{"compound": "ScTaCo2", "space_group": "P4/mmm", "method": "r²SCAN", "magnetisation [T]": 0.39, "spin polarisation at Fermi level [%]": 75}
{"compound": "RbCaPu2Cl8", "space_group": "P2/m", "method": "r2SCAN+rVV10", "magnetisation [T]": 0.35, "spin polarisation at Fermi level [%]": 100}
{"compound": "GaMo4Te4S4", "space_group": "F-43m", "method": "r²SCAN", "magnetisation [T]": 0.039}
{"compound": "Ti12Al3Sb", "space_group": "Pmmm", "method": "r²SCAN", "magnetisation [T]": 0.57, "spin polarisation at Fermi level [%]": 38}
{"compound": "Ta2VRu", "space_group": "Fm-3m", "method": "r²SCAN", "magnetisation [T]": 0.15, "spin polarisation at Fermi level [%]": -78}
{"compound": "ZnIn2CrO6", "space_group": "P1", "method": "r2SCAN+U", "magnetisation [T]": 0.21}
{"compound": "Ag3Co2Br8", "space_group": "C2/m", "method": "r2SCAN+U+rVV10", "magnetisation [T]": 0.17, "spin polarisation at Fermi level [%]": 53}
{"compound": "Ti11Rh4Zn9", "space_group": "Cmmm", "method": "r²SCAN", "magnetisation [T]": 0.087, "spin polarisation at Fermi level [%]": -3}